Computed values

| Crystal | Space group | System | Functional | Remark | Result |
|---|---|---|---|---|---|
| Ni2Fe5Mn | I4/mmm, No. 139 | - | WC | - | density of states within about 0.2 eV of the Fermi level 1.478 states/eV per atom; spin polarisation near the Fermi level -28.17 %; largest spin moment on one atom 2.403 μB |
| AuMn4C2As | P-6m2, No. 187 | - | vdW-DF-cx | doubtful | density of states within about 0.2 eV of the Fermi level 0.479 states/eV per atom |
| Rh7Ti | Fm-3m, No. 225 | under biaxial strain of -1% in the (110) plane | HSE06 | doubtful: the k-mesh, or the interpolation on it, may be too coarse | density of states within about 0.2 eV of the Fermi level 0.804 states/eV per atom |
| TiCl3 | - | 2D sheet, uniaxial Δa/a0 = +4%, with a the shortest lattice vector | PBEsol | - | density of states within about 0.2 eV of the Fermi level 0.663 states/eV per atom; spin polarisation near the Fermi level 99.17 %; largest spin moment on one atom 0.823 μB; energy relative to the unstrained cell 2.577 meV/atom; uniaxial stress, positive in tension 1.029 N/m |